{"formula": "tetragonal Y8Si5As", "sg": "I-4", "xc": "DFT (r2SCAN)", "mean Bader charge (Y) [e]": 1.60, "mean Bader charge (Si) [e]": -2.17, "mean Bader charge (As) [e]": -1.94}